Calculated properties

Crystal & Symmetry & Case & Theory & V/N [Å3/atom] \\
\hline
Al2GeMgN4 & I-42m, no. 121 & +1.5% (100) biaxial strain & SevenNet-0 (machine-learned potential) & 11 \\